crystal; space group; theory; result
In7CuLa2; P4mm, No. 99; r²SCAN; "average La Bader charge 1.44 e; average Cu Bader charge -0.52 e; average In Bader charge -0.34 e"
Co2Ni3; I4/mmm; r²SCAN; "average Co Bader charge 0.15 e; average Ni Bader charge -0.10 e"
ZnPdLa; Pnma, No. 62; r²SCAN; "average La Bader charge 1.40 e; average Pd Bader charge -1.21 e; average Zn Bader charge -0.19 e"
C13H13ClN2O3; P21; r²SCAN+rVV10; "average C Bader charge 0.30 e; average H Bader charge 0.22 e; average O Bader charge -1.26 e; average N Bader charge -1.37 e; average Cl Bader charge -0.27 e"
Sn2CdBaF8; P2/m, No. 10; r²SCAN+rVV10; "average Ba Bader charge 1.74 e; average Cd Bader charge 1.50 e; average Sn Bader charge 1.60 e; average F Bader charge -0.80 e"
InEuCl3; Cmcm, No. 63; r²SCAN+rVV10; "average Eu Bader charge 1.59 e; average In Bader charge 0.80 e; average Cl Bader charge -0.79 e"
MoW2Ta3; P4/mmm, No. 123; r²SCAN; "average Ta Bader charge 0.65 e; average W Bader charge -0.71 e; average Mo Bader charge -0.53 e"
InZn2Ca3; P4/mmm, No. 123; r²SCAN; "average Ca Bader charge 1.30 e; average Zn Bader charge -1.30 e; average In Bader charge -1.30 e"
Ru2La2Ge2C; C2/m, No. 12; r²SCAN; "average La Bader charge 1.55 e; average Ru Bader charge -0.41 e; average Ge Bader charge -0.59 e; average C Bader charge -1.11 e"
In3Pd4MgSr2; P-4m2, No. 115; r²SCAN; "average Sr Bader charge 1.42 e; average Mg Bader charge 1.43 e; average Pd Bader charge -1.19 e; average In Bader charge 0.16 e"
K3MnCrO8; R3m; r²SCAN; "average K Bader charge 0.89 e; average Mn Bader charge 2.08 e; average Cr Bader charge 2.17 e; average O Bader charge -0.86 e"
Sc6GeS5; C2/m, No. 12; r²SCAN; "average Sc Bader charge 1.64 e; average Ge Bader charge -1.94 e; average S Bader charge -1.58 e"
K3B6O10Cl; R3m; r²SCAN; "average K Bader charge 0.87 e; average B Bader charge 2.44 e; average O Bader charge -1.64 e; average Cl Bader charge -0.85 e"
ZnHgS2; I-42d, No. 122; r²SCAN; "average Hg Bader charge 0.60 e; average Zn Bader charge 0.97 e; average S Bader charge -0.78 e"
Ce2NiO2Se2; P-4m2; r²SCAN; "average Ce Bader charge 2.08 e; average Ni Bader charge 0.26 e; average O Bader charge -1.28 e; average Se Bader charge -0.93 e"
TaCoSe2; P21/c, No. 14; r²SCAN+rVV10; "average Co Bader charge 0.02 e; average Ta Bader charge 1.42 e; average Se Bader charge -0.72 e"